formula, space group, functional, result
TaHfN3, No. 62, HSE06+D3, calculated bandgap 0.0 eV
AuCu2AgDy4Sr4Te6Se6, No. 6, r²SCAN+rVV10, E 55 GPa
SO2Cl2, Fdd2, optB86b-vdW, heat of formation -0.8 eV/atom
Sc2LiF7, No. 119, DFT (r2SCAN), volumetric mass density 2.67 g/cm3; energy above the lowest-energy combination of other phases 38 meV per atom; cohesive energy 5.58 eV/atom